Within PBE0-D3(BJ)//ωB97X-D3(BJ), the gas-phase dissociative ionization e⁻ + Nb(NEt2)2 → Nb(NEt2) + NEt2⁺ (rearranged) + 2 e⁻ (remark: not checked against measurements) is found to have a thermochemical threshold energy at 0 K of 8.72 eV.

ion-pair dissociation of gaseous AsO into As⁺ and O⁻ by electron impact was studied in r²SCAN-D4//ωB97X-D3(BJ) (remark: not checked against measurements; an atom's spin-orbit lowering may be too small), where its thermochemical threshold energy at 0 K equals 13.44 eV.

dissociative electron attachment to gas-phase Ag(O2CH) giving O2CH⁻ and Ag was studied in r²SCAN-D4//ωB97X-D3(BJ) (remark: not checked against measurements), where its thermochemical threshold energy at 0 K equals -0.35 eV.

electron-impact ion-pair formation from gas-phase Y(NH2)2 yielding Y(NH2)⁺ and NH2⁻ was studied in r²SCAN-D4//ωB97X-D3(BJ) (remark: not checked against measurements), where its thermochemical threshold energy at 0 K equals 9.02 eV.

the gas-phase dissociative ionization e⁻ + LaCp → La + Cp⁺ + 2 e⁻ was studied in ωB97M-V//ωB97X-D3(BJ) (remark: not checked against measurements; a ground state's spin is unsure; spin-contaminated; an atom's spin-orbit lowering may be too small), where its thermochemical threshold energy at 0 K equals 12.40 eV.

the gas-phase dissociative ionization e⁻ + SnH2(OMe2) → SnH(OMe2)⁺ + H + 2 e⁻ was studied in ωB97M-V//ωB97X-D3(BJ) (remark: not checked against measurements), where its thermochemical threshold energy at 0 K equals 8.70 eV.

the gas-phase ion-pair formation e⁻ + Ge(OEt)4 → Ge(OEt)3⁻ + OEt⁺ (rearranged) + e⁻ was studied in B2GP-PLYP-D3(BJ)//ωB97X-D3(BJ) (remark: not checked against measurements), where its thermochemical threshold energy at 0 K equals 7.71 eV.

Within PBE0-D3(BJ)//ωB97X-D3(BJ), the gas-phase ion-pair formation e⁻ + NEtMe2 → CH3N(CH2)CH2CH3⁺ + H⁻ + e⁻ (parent molecule: ethyldimethylamine) (remark: not checked against measurements) is found to have a thermochemical threshold energy at 0 K of 8.63 eV.

the gas-phase dissociative ionization e⁻ + BaF2 → BaF⁺ + F + 2 e⁻ was studied in PBE0-D3(BJ)//ωB97X-D3(BJ) (remark: not checked against measurements), where its thermochemical threshold energy at 0 K equals 10.68 eV.

the gas-phase dissociative ionization e⁻ + TaEtCl2 → TaCl2 + C2H5⁺ + 2 e⁻ was studied in PBE0-D3(BJ)//ωB97X-D3(BJ) (remark: not checked against measurements; a ground state's spin is unsure), where its thermochemical threshold energy at 0 K equals 10.98 eV.

Within PBE0-D3(BJ)//ωB97X-D3(BJ), the gas-phase DEA reaction AsFBr2 + e⁻ → AsFBr⁻ + Br (remark: not checked against measurements; a ground state's spin is unsure) is found to have a thermochemical threshold energy at 0 K of 1.26 eV.

the gas-phase ion-pair formation e⁻ + ZrCl(NMe2)2 → Zr(NMe2)2⁺ + Cl⁻ + e⁻ was studied in PBE0-D3(BJ)//ωB97X-D3(BJ) (remark: not checked against measurements), where its thermochemical threshold energy at 0 K equals 7.34 eV.

Within r²SCAN-D4//ωB97X-D3(BJ), the gas-phase dissociative electron attachment e⁻ + Zr(NMe2)2(OH)2 → Zr(NMe2)(OH)2⁻ + NMe2 (remark: not checked against measurements) is found to have a thermochemical threshold energy at 0 K of 3.30 eV.

Within ωB97M-V//ωB97X-D3(BJ), the gas-phase dissociative electron attachment e⁻ + Sn(tBu)(NMe2)3 → Sn(NMe2)3 + tBu⁻ (remark: not checked against measurements) is found to have a thermochemical threshold energy at 0 K of 2.43 eV.

Within PBE0-D3(BJ)//ωB97X-D3(BJ), the gas-phase DEA reaction WCl4 + e⁻ → WCl3⁻ + Cl (remark: not checked against measurements) is found to have a thermochemical threshold energy at 0 K of 2.06 eV.

dissociative ionization of gaseous SiHCl3 into SiCl3 + H⁺ + 2 e⁻ by electron impact was studied in ωB97M-V//ωB97X-D3(BJ) (remark: not checked against measurements), where its thermochemical threshold energy at 0 K equals 17.38 eV.

Within PBE0-D3(BJ)//ωB97X-D3(BJ), the gas-phase dissociative electron attachment e⁻ + SiH2Me → SiHMe⁻ + H (remark: not checked against measurements) is found to have a thermochemical threshold energy at 0 K of 2.12 eV.

the gas-phase dissociative electron attachment e⁻ + Ge(iPr)Cl3 → Ge(iPr)Cl2 + Cl⁻ was studied in PBE0-D3(BJ)//ωB97X-D3(BJ) (remark: not checked against measurements), where its thermochemical threshold energy at 0 K equals 0.43 eV.

the gas-phase dissociative ionization e⁻ + VO(OiPr)3 → V(OiPr)3⁺ + O + 2 e⁻ was studied in B2GP-PLYP-D3(BJ)//ωB97X-D3(BJ) (remark: not checked against measurements), where its thermochemical threshold energy at 0 K equals 12.94 eV.

the gas-phase dissociative electron attachment e⁻ + BCl2(OSiMe3) → BCl(OSiMe3) + Cl⁻ was studied in B2GP-PLYP-D3(BJ)//ωB97X-D3(BJ) (remark: not checked against measurements), where its thermochemical threshold energy at 0 K equals 1.57 eV.

the gas-phase dissociative ionization e⁻ + Hf(OMe)2 → Hf(OMe) + OCH3⁺ (rearranged) + 2 e⁻ was studied in r²SCAN-D4//ωB97X-D3(BJ) (remark: not checked against measurements), where its thermochemical threshold energy at 0 K equals 12.26 eV.

the gas-phase dissociative electron attachment e⁻ + AlH2(OSiMe3) → AlH(OSiMe3) + H⁻ was studied in PBE0-D3(BJ)//ωB97X-D3(BJ) (remark: not checked against measurements), where its thermochemical threshold energy at 0 K equals 2.78 eV.

Within B2GP-PLYP-D3(BJ)//ωB97X-D3(BJ), the gas-phase dissociative electron attachment e⁻ + Mo(OMe)4 → Mo(OMe)3 + OCH3⁻ (remark: not checked against measurements; a ground state's spin is unsure) is found to have a thermochemical threshold energy at 0 K of 1.82 eV.

Within ωB97M-V//ωB97X-D3(BJ), the gas-phase dissociative electron attachment e⁻ + POCl3 → PCl3⁻ + O (remark: not checked against measurements) is found to have a thermochemical threshold energy at 0 K of 3.93 eV.

dissociative ionization of gaseous SnBr2I into SnBr2 + I⁺ + 2 e⁻ by electron impact was studied in B2GP-PLYP-D3(BJ)//ωB97X-D3(BJ) (remark: not checked against measurements), where its thermochemical threshold energy at 0 K equals 11.13 eV.

Within r²SCAN-D4//ωB97X-D3(BJ), the gas-phase dissociative electron attachment e⁻ + InCl(NMe2) → In(NMe2) + Cl⁻ (remark: not checked against measurements) is found to have a thermochemical threshold energy at 0 K of -0.93 eV.

Within r²SCAN-D4//ωB97X-D3(BJ), the gas-phase DEA reaction OCH2CF3 + e⁻ → CF3CHO⁻ + H (parent molecule: 2,2,2-trifluoroethoxyl radical) (remark: not checked against measurements) is found to have a thermochemical threshold energy at 0 K of 0.51 eV.

the gas-phase DEA channel SiH2(OH)2 + e⁻ → SiH2(OH)⁻ + OH was studied in r²SCAN-D4//ωB97X-D3(BJ) (remark: not checked against measurements), where its thermochemical threshold energy at 0 K equals 4.35 eV.

Within ωB97M-V//ωB97X-D3(BJ), the gas-phase dissociative electron attachment e⁻ + THF → C4H7O (SMILES [CH]1CCCO1) + H⁻ (parent molecule: tetrahydrofuran) (remark: not checked against measurements) is found to have a thermochemical threshold energy at 0 K of 3.15 eV.

Within PBE0-D3(BJ)//ωB97X-D3(BJ), the gas-phase ion-pair formation e⁻ + AlMe(OMe) → Al(OMe)⁺ + CH3⁻ + e⁻ (remark: not checked against measurements) is found to have a thermochemical threshold energy at 0 K of 10.22 eV.

the SiF + Br⁻ channel of DEA to gaseous SiFBr was studied in ωB97M-V//ωB97X-D3(BJ) (remark: not checked against measurements), where its thermochemical threshold energy at 0 K equals 0.70 eV.

the gas-phase dissociative electron attachment e⁻ + Ni(EtCp)F → Ni(EtCp)⁻ + F was studied in B2GP-PLYP-D3(BJ)//ωB97X-D3(BJ) (remark: not checked against measurements; a ground state's spin is unsure), where its thermochemical threshold energy at 0 K equals 4.00 eV.